Crystal & System & Theory & Remark & Result \\
\hline
H₂O₂-induced oxidation in water of the Ge–Si linkage in a Ge(SiH₃)(OH)₂–SiH₃ cluster representing SiGe & 6 further explicit waters, etchant at 1 mol/L, multistep oxidation & PBE0-D3(BJ)/SMD//B3LYP-D4 & this method missed its lab check; ωB97M-V's barriers for Ge and SiGe are far above those from measured etch rates & Gibbs energy of activation at 25 °C taken as the largest increase from the reactants or any preceding minimum 76.7 kJ mol⁻¹; log₁₀(k_TST/s⁻¹) per bond (25 °C, [etchant] = 1 M) -0.6 \\
Ge–H bond oxidation in GeH(GeH₃)₂-H (germanium cluster model) by aqueous HOCl & 3 further explicit waters, etchant at 1 mol/L, one-step oxidation & LC-ωPBE-D3(BJ)/SMD//B3LYP-D4 & this method missed its lab check; B3LYP-D4 and ωB97M-V disagree, so the saddle may be misplaced; ωB97M-V's barriers for Ge and SiGe are far above those from measured etch rates & Gibbs energy of activation at 25 °C taken as the largest increase from the reactants or any preceding minimum 146.9 kJ mol⁻¹; log₁₀(k_TST/s⁻¹) per bond (25 °C, [etchant] = 1 M) -12.9 \\
cleavage of the Si–O bond by HF in water for the Si(OH)₃-OSi(OH)₃ cluster model of SiO₂ & 3 further explicit waters, etchant at 1 mol/L, an alternative to the lowest path found, associative path & PBE0-D3(BJ)/SMD//B3LYP-D4 & this method missed its lab check & Gibbs energy of activation at 25 °C taken as the largest increase from the reactants or any preceding minimum 62.2 kJ mol⁻¹ \\
the aqueous cleavage of the Zn-O bond of Zn(OH)(H2O)2-OSn(OH)3 (a cluster model of an oxide of In, Ga, Zn or Sn, such as IGZO or ITO) by HCl & 3 further explicit waters, etchant at 1 mol/L, its parts already together, a path on which the metal first binds the new group & PBE0-D3(BJ)/SMD//B3LYP-D4 & this method missed its lab check; the metal has fewer neighbors than in many solids, so may react far more easily than its film; the metal may hold too few waters; ωB97M-V's barriers on metals are below measured ones; forms with a further bridge, which can be much lower, were left out & Gibbs energy of activation at 25 °C taken as the largest increase from the reactants or any preceding minimum 26.9 kJ mol⁻¹; base-10 logarithm of the per-bond Eyring rate in s⁻¹ at 25 °C and a pre-associated etchant concentration of 1 mol L⁻¹ 8.1 \\
Si-N hydrolysis reaction, assisted by H₂PO₄⁻, in aqueous etching of silicon nitride (modeled as a Si(NH₂)₂F-NHSiH₃ cluster) & 3 further explicit waters, etchant at 1 mol/L, associative path & PBE0-D3(BJ)/SMD//B3LYP-D4 & this method missed its lab check; ωB97M-V's Si-N barriers are far below those from measured etch rates & Gibbs energy of activation at 25 °C taken as the largest increase from the reactants or any preceding minimum 34.2 kJ mol⁻¹; log₁₀(k_TST/s⁻¹) per bond (25 °C, [etchant] = 1 M) 6.8 \\
Si–N bond-breaking reaction between HF and Si(OH)₂-NH in the Si3N4 model ring Si(OH)₂NH(SiH₂NH)₃ under aqueous conditions & 3 further explicit waters, etchant at 1 mol/L, an alternative to the lowest path found, associative path & ωB97M-V/SMD//B3LYP-D4 & this method missed its lab check; ωB97M-V's Si-N barriers are far below those from measured etch rates & Gibbs energy of activation at 25 °C taken as the largest increase from the reactants or any preceding minimum 56.1 kJ mol⁻¹ \\
reaction of the OH⁻ ion with Ge(SiH₃)₃-H (a cluster model of SiGe) in water that breaks the Ge-H bond & 3 further explicit waters, etchant at 1 mol/L, direct path with no adduct & LC-ωPBE-D3(BJ)/SMD//B3LYP-D4 & this method missed its lab check; ωB97M-V's barriers for Ge and SiGe are far above those from measured etch rates & Gibbs energy of activation at 25 °C taken as the largest increase from the reactants or any preceding minimum 130.2 kJ mol⁻¹; log₁₀(k_TST/s⁻¹) per bond (25 °C, [etchant] = 1 M) -10.0 \\
aqueous cleavage of the Si-O bond of Si(CH3)-O at a corner of the cage Si4O6, whose other corners bear H (a cluster model of a low-k organosilicate) by water & 3 further explicit waters, in pure water, an alternative to the lowest path found, associative path & ωB97M-V/SMD//B3LYP-D4 & this method missed its lab check & Gibbs energy of activation at 25 °C taken as the largest increase from the reactants or any preceding minimum 93.9 kJ mol⁻¹ \\